Simulation summary

Within r2SCAN+D3(BJ), SSeTe2W2 [P3m1, #156] is found to have a unit cell dimension a of 3.379 Å and a c-axis lattice parameter of 13.46 Å.
A neutral C monovacancy (next to 6 Nb) in C4HfNb3 [R-3m, #166] (32-atom simulation cell, with respect to the elemental phases) was studied in PBEsol, where its defect formation enthalpy ΔHf equals 0.24 eV.